Calculated properties

Crystal	Symmetry	Method	Average volume per atom [Å³/atom]
orthorhombic Rh₂NiSr₂	Cmce	DFT-r2SCAN	21.9
orthorhombic Ir₅Co	Amm2	DFT-r2SCAN	13.8
cubic ZnCo₆La₁₂	Im3̄	DFT-r2SCAN	27.4
Lu2NCl3	C2/m	r²SCAN+rVV10	21.1
tetragonal RbBrCl	I4/mmm	r²SCAN+rVV10	35.3
monoclinic Ag₂CsBrCl₂	P2₁/m	r²SCAN+rVV10	28.8
FePt5Ag2	I4/mmm	DFT-r2SCAN	15.4
tetragonal Ru₂La₃B₂N₃	I4/mmm	DFT-r2SCAN	14.9
monoclinic LaGeS₃	P2₁/c	DFT-r2SCAN	24.1
Ba4PBr2Cl	P2/m	r²SCAN+rVV10	34.5
monoclinic InSAt	P2₁/c	r²SCAN+rVV10	34.0
tetragonal InCuMg₆	I4/mmm	DFT-r2SCAN	20.7
monoclinic PtPdNa₂O₄	P2/m	DFT-r2SCAN	12.0
Bi2SbAs	R-3m	r²SCAN+rVV10	29.0
monoclinic Co₃ZrAs₂	C2/m	DFT-r2SCAN	13.6
rhombohedral YbCaPBr	R3m	r²SCAN+rVV10	25.6